Calculated properties

According to r2SCAN with HSE06 band edges, S replacing O in Ti2O(PO4)2 [P-1] (crystallographic site 2i, (x, y, z) = (0.13, 0.78, 0.98)) has an emission FWHM at room temperature for electron capture in charge state +1 of 0.70 eV. According to r2SCAN with HSE06 band edges, a Zr-site vacancy in Hf3ZrO8 [P1] has an emission FWHM at room temperature for electron capture in charge state -3 of 0.77 eV. At the r2SCAN+rVV10 with HSE06 band edges level, P replacing Se in CsGaSe3 [P21/c] (4e (0.05, 0.68, 0.86)) shows an emission FWHM at room temperature for electron capture in charge state 0 of 0.59 eV. At the DD-RSH-CAM level, an As-on-Al antisite defect in luzonite Ga3AlAs4 shows a photoluminescence linewidth at room temperature for recombination of a valence-band hole with the defect in charge state 0 of 0.21 eV. At the r2SCAN with HSE06 band edges level, a Ti-on-Sr antisite defect in Sr6TiO8 [Fm-3m] (remark: further charges may be stable) shows a photoluminescence linewidth at room temperature for recombination of a valence-band hole with the defect in charge state +1 of 0.70 eV. At the r2SCAN with HSE06 band edges level, Li replacing Sr in Sr2O(CN2) [R-3m] (remark: further charges may be stable) shows an emission FWHM at room temperature for electron capture in charge state 0 of 0.54 eV. According to r2SCAN with HSE06 band edges, a Br-site vacancy in NdMoO4Br [P-1] (crystallographic site 2i, (x, y, z) = (0.24, 0.03, 0.48)) (remark: further charges may be stable) has a photoluminescence linewidth at room temperature for recombination of a valence-band hole with the defect in charge state 0 of 0.71 eV. At the r2SCAN with HSE06 band edges level, a N-site vacancy in ZnAlON [Pmc21] (remark: further charges may be stable) shows an emission FWHM at room temperature for electron capture in charge state +3 of 0.62 eV. According to r2SCAN with HSE06 band edges, Al on Sn's site in MgSnN2 [Pna21] (remark: further charges may be stable) has an emission FWHM at room temperature for electron capture in charge state 0 of 0.44 eV. At the r2SCAN with HSE06 band edges level, Li on Si's site in alpha-Si3N4 [P31c] (site 6c at 0.08 0.51 0) shows an emission FWHM at room temperature for electron capture in charge state -2 of 0.70 eV. At the r2SCAN+rVV10 with HSE06 band edges level, F replacing O in molybdic anhydride-II (2e (0.6, 0.25, 0.18)) (remark: further charges may be stable) shows a photoluminescence linewidth at room temperature for recombination of a valence-band hole with the defect in charge state 0 of 0.53 eV. At the r2SCAN with HSE06 band edges level, an O-site vacancy in Sr4Hf3SnO12 [P-1] (crystallographic site 2i, (x, y, z) = (0.43, 0.51, 0.75)) (remark: further charges may be stable) shows a photoluminescence linewidth at room temperature for recombination of a valence-band hole with the defect in charge state 0 of 0.68 eV. At the r2SCAN with HSE06 band edges level, an O-site vacancy in La2MgPtO6 [P21/c] (4e (0.34, 0.21, 0.04)) (remark: further charges may be stable) shows an emission FWHM at room temperature for electron capture in charge state +1 of 0.58 eV. According to r2SCAN with HSE06 band edges, a Mg-site vacancy in Li2Mg2(SO4)3 [Pbcn] has an emission FWHM at room temperature for electron capture in charge state -1 of 0.99 eV. According to r2SCAN+rVV10 with HSE06 band edges, Si replacing Al in CuAlTe2 (copper aluminium ditelluride) [I-42d] has a photoluminescence linewidth at room temperature for recombination of a valence-band hole with the defect in charge state 0 of 0.24 eV. At the r2SCAN with HSE06 band edges level, a Si-site vacancy in Li5La5Si4N12 [P-4b2] shows an emission FWHM at room temperature for electron capture in charge state +2 of 0.61 eV. According to HSE, Mg replacing Ga in alpha-Ga4GeO8 (crystallographic site 4i, (x, y, z) = (0.24, 0, 0.64)) (remark: further charges may be stable) has an emission FWHM at room temperature for electron capture in charge state 0 of 0.74 eV. At the r2SCAN with HSE06 band edges level, Nb on Zr's site in perovskite CaZrS3 [Pnma] (remark: further charges may be stable) shows a photoluminescence linewidth at room temperature for recombination of a valence-band hole with the defect in charge state 0 of 0.32 eV. At the r2SCAN with HSE06 band edges level, a Na self-interstitial in Na2PdO2 [Immm] (remark: further charges may be stable) shows a photoluminescence linewidth at room temperature for recombination of a valence-band hole with the defect in charge state 0 of 0.59 eV. According to r2SCAN with HSE06 band edges, Al replacing Ti in normal spinel dimagnesium titanate (remark: further charges may be stable) has an emission FWHM at room temperature for electron capture in charge state 0 of 0.74 eV. At the r2SCAN with HSE06 band edges level, La vacancy in Ruddlesden-Popper SrLa2Al2O7 [I4/mmm] (remark: further charges may be stable) shows an emission FWHM at room temperature for electron capture in charge state -2 of 0.65 eV. According to r2SCAN+rVV10 with HSE06 band edges, a Ge self-interstitial in β-germanium disulphide [P21/c] (remark: further charges may be stable) has a photoluminescence linewidth at room temperature for recombination of a valence-band hole with the defect in charge state +1 of 0.34 eV. According to r2SCAN with HSE06 band edges, Li on Ca's site in CaCN2 [R-3m] (remark: further charges may be stable) has an emission FWHM at room temperature for electron capture in charge state 0 of 0.55 eV. At the r2SCAN with HSE06 band edges level, Ta replacing Ga in ZB gallium monoarsenide shows an emission FWHM at room temperature for electron capture in charge state +1 of 0.19 eV.